First-principles data

Cs3Na3Sb2 in P3m1, No. 156 | SG4 | calculated minimum direct band gap 0.294 eV
Ga3Al4BN8 in P3m1, No. 156 | PBE0 | calculated minimum direct band gap 4.874 eV
WMoAs2Br2 in P3m1, +1% biaxial strain in the (0001) plane | GW (G0W0@PBEsol) | calculated minimum direct band gap 1.227 eV
C18H10S4 in P-1, No. 2 | r2SCAN+rVV10 | calculated minimum direct band gap 1.210 eV
stannite Cu2HgGeS4, -2% uniaxial strain along [100] | MVS | calculated minimum direct band gap 0.913 eV; vs measured: unstrained Cu2HgGeS4 (high-temperature orthorhombic, Pmn21): band gap = 1.6 eV
Rb2AgLaCl6 in Fm-3m, No. 225, +1.5% biaxial strain in the (110) plane, other dimensions held | HSE06@PBE | calculated minimum direct band gap 5.544 eV
GaB3N2P2, sheet, -2% uniaxial strain in its plane, at right angles to a shortest lattice vector | GFN1-xTB (tight binding) | calculated minimum direct band gap 1.663 eV
BaSrIn4O8 in Pm, No. 6, at 12 GPa | r²SCAN | calculated minimum direct band gap 3.246 eV